Task: estimate the LAK on r²SCAN geometries result for an O atom (neighbours Ga at 1.82 Å (which has 3 O), Ga at 1.90 Å (4 O), Ga at 1.96 Å (5 O); 2.89 Å from the defect) at an O vacancy (charge +1; the missing O was bonded to 2 Ga and 1 Zn; nearest metals Ga at 1.9 Å, Zn at 2.0 Å, Ga at 2.2 Å, Ga at 3.2 Å and Ga at 3.5 Å) in non-crystalline Ga-Zn oxide of metal composition Ga:Zn = 2:1 (remark: a learned potential made the glass; this form is never the stable one in HSE06).
Answer: integrated s spin density within the atom's PAW sphere 0.008 electrons and p spin population ρ$_p$ inside the atom's PAW sphere 0.077 electrons

Task: estimate the LAK on r²SCAN geometries result for a Zn atom (bonded to 4 O at 1.94 to 2.01 Å) in InGaZnO$_4$ (amorphous, quench rate = 3 K/ps) (defect-free, quenched sample 3) (remark: such values missed their lab check; a learned potential made the glass).
Answer: ⁶⁷Zn quadrupole coupling constant (C_Q) 15.9 MHz

Q: What does scalar-relativistic CCSD(T) give for an isolated B⁰–Au⁰ atom pair (lowest electronic state found, relative to the separate atoms) (remark: not checked against measurements)?
A: The interatomic potential energy U(r) at r = 0.5 Å is 632.7 eV, the interatomic potential energy U(r) at r = 0.6 Å is 361.9 eV, the interatomic potential energy U(r) at r = 0.7 Å is 212.1 eV, the interatomic potential energy U(r) at r = 0.8 Å is 123.3 eV, the interatomic potential energy U(r) at r = 0.9 Å is 72.11 eV and the interatomic potential energy U(r) at r = 1 Å is 42.19 eV.

Q: What does PW6B95-D3(BJ)//ωB97X-D3(BJ) give for the gas-phase ligand-exchange reaction TiBr$_4$ + SiH(CH$_3$)$_3$ → TiHBr$_3$ + SiBr(CH$_3$)$_3$ (remark: not checked against measurements)?
A: The enthalpy barrier at 298 K with respect to the free reactants on the singlet potential energy surface is 83.9 kJ mol⁻¹.

Q: What does harmonic transition-state theory on r²SCAN+rVV10//rev-vdW-DF2 give for breakdown of RuH(PF$_2$)(PF$_3$)$_2$ already adsorbed on ruthenium (0001) into RuH(PF$_3$)$_2$* and PF$_2$* (remark: the same calculation in rev-vdW-DF2 missed its lab check on barriers; a bond is so stretched that an adsorbate may be little more than its pieces; a ligand is bound by another atom than usual; the saddle has no imaginary mode on a rigid slab; an earlier saddle may be higher)?
A: The log10 of the backward rate constant in site⁻¹ s⁻¹ at 300 °C and unit coverages is 8.1.

Q: What does transition-state theory on rev-vdW-DF2//r²SCAN+rVV10 give for the reaction O-H* + MoOF4 → O-MoOF3* + HF on a-Ta$_2$O$_5$ with an OH site density of 4.7 sites/nm² (1.27 nm² cell, gas at 10 Pa) (remark: this method missed its lab check on sticking probabilities; a lower path may exist; a proton moves first, over the path's highest saddle; includes a surface proton's move; one patch of a glass that a learned potential made; the slab has a lower form; with estimated vibrations)?
A: The log10 of the net rate per site in s⁻¹ at 150 °C, ignoring competing reactions is 4.3, the log10 of the net rate per site in s⁻¹ at 250 °C, ignoring competing reactions is 4.2, the log10 of the net rate per site in s⁻¹ at 350 °C, ignoring competing reactions is 4.2 and the log10 of the net rate per site in s⁻¹ at 450 °C, ignoring competing reactions is 4.1.

Q: What does r²SCAN+rVV10 give for the reaction O-H* + MoO2Cl2 → O-MoO2Cl* + HCl at a full inhibitor layer of (dimethylamino)trimethylsilane (bound by SiMe3(NMe2) + H* → SiC3H9* + C2H7N; 2.5 per nm²) on α-cristobalite SiO2(101) with 4.9 single silanols per nm² (1.63 nm² cell)?
A: The Bader partial charge on the reacting Mo atom in the transition-state structure is 2.57 e and the Bader partial charge on the reacting Cl atom in the transition-state structure is -0.64 e.

Task: estimate the optB88-vdW//rev-vdW-DF2 result for the reaction Ni(tmeda)Cl2* → Ni(CH3N(CH2)CH2CH2N(CH3)CH3)Cl2* + H* on Al/Ni-terminated NiAl(110) precovered with 12.2 Al per nm² (1.64 nm² cell, tmeda: tetramethylethylenediamine) (remark: the same calculation in rev-vdW-DF2 missed its lab check on clean surfaces' barriers; an adsorbed state may be short-lived; it may split as it lands; only an estimate, as no saddle converged).
Answer: E$_{TS}$ − E$_{IS}$, with the adsorbed reactant as initial state 0.80 eV

Task: estimate the PBEsol (partly with r²SCAN force constants) + T-matrix and Boltzmann transport result for a B atom occupying a C lattice site (B$_\text{C}$) in 4H-SiC (space group P6$_3$mc) (4H polytype, quasi-cubic (k) C site, charge -1, no free-carrier scattering, 1e20 defects/cm³) (remark: the same calculation in r2SCAN missed its lab check on dopants that give free carriers; the defect's scattering is probably a little low; the change in the bonds probably reaches beyond the atoms calculated).
Answer: κ$_L$ (⊥ c, 300 K) 412 W/m·K and lattice thermal conductivity along the c axis at room temperature 340 W/m·K

Task: estimate the DD-PBE0 result for N on O's site in amorphous In-Ga-Zn oxide (In:Ga:Zn = 4:2:3) (at an O site originally bonded to Zn at 1.90 Å, In at 2.05 Å, In at 2.19 Å) (remark: a learned potential made the glass; not checked against measurements, and a related check on crystals missed; a single hole may be bound too weakly; one site in one model; may include the glass's own relaxation).
Answer: trap depth E$_c$ − E$_t$ (+1/0) 0.83 eV, trap depth E$_c$ − E$_t$ (0/−1) 1.01 eV, trap level E$_t$ − E$_v$ (+1/0) 2.27 eV and trap level E$_t$ − E$_v$ (0/−1) 2.08 eV

Q: What does harmonic transition-state theory on rev-vdW-DF2 give for the reaction Zn(C2H5)(hfac)* → Zn(C2H5)* + hfac* on Ir(111) (hfac: hexafluoroacetylacetonate) (remark: this method missed its lab check on barriers)?
A: The log10 of the forward rate constant in s⁻¹ at 200 °C is 9.5, the log10 of the forward rate constant in s⁻¹ at 300 °C is 10.2, the log10 of the forward rate constant in s⁻¹ at 400 °C is 10.7, the log10 of the backward rate constant in site⁻¹ s⁻¹ at 300 °C and unit coverages is 11.1 and the log10 of the reaction probability per gas-surface collision at 300 °C is 0.0.

Task: estimate the r²SCAN+rVV10 result for the reaction F* + H* → HF (ligand's removal by adsorbed hydrogen; following HF → F* + H*) on bare Cu(111) surface (0.88 nm² cell) (remark: not checked against measurements).
Answer: forward activation energy 1.32 eV and energy barrier of the reverse surface reaction, from adsorbed products 0.78 eV

Q: What does LC-ωPBE-D3(BJ)/SMD//B3LYP-D4 with no outer waters give for the reaction of [Ni(H$_2$O)$_6$]²⁺ with C$_6$H$_5$N$_3$ in water to give [Ni(C$_6$H$_5$N$_3$)(H$_2$O)$_5$]²⁺ and H$_2$O (ligand, in any protonation state: benzotriazole) (remark: the same calculation in ωB97M-V/SMD missed its lab check; the method's mean absolute error on like measurements is 8.8 log units)?
A: The log10 of the complex formation constant at 25 °C is 3.2.

Q: What does rev-vdW-DF2 give for an isolated C adatom on the clean (001) surface of tetragonal β-Mo$_2$N-type W$_2$N (remark: not checked against measurements; the adatom is metastable, as it's lower once it enters or rearranges the surface; the surface is metastable, as it has a lower form)?
A: The E$_{ads}$ (vs. isolated atom, negative = bound) is -7.937 eV.

Task: estimate the rev-vdW-DF2 result for the reaction Ru(Me-amd)(CO)* → Ru(Me-amd)* + CO* on Ru/Si-terminated CsCl-type RuSi(110) (Me-amd: N,N'-dimethylacetamidinate) (remark: this method puts whole depositions too far uphill).
Answer: ΔE$_{rxn}$ (species adsorbed separately) 0.66 eV

Task: estimate the ωB97M-V/C-PCM//B3LYP-D4 result for the breaking of the Ge-O bond of GeH$_3$-OH with HF as the aqueous etchant (3 further explicit waters, etchant at 1 mol/L, associative path) (remark: this method missed its lab check).
Answer: ΔG‡ at 25 °C (maximum rise in G from the reactants or any prior minimum) 69.4 kJ mol⁻¹ and log10 of the Eyring rate constant per bond (s⁻¹) at 25 °C and 1 M etchant 0.6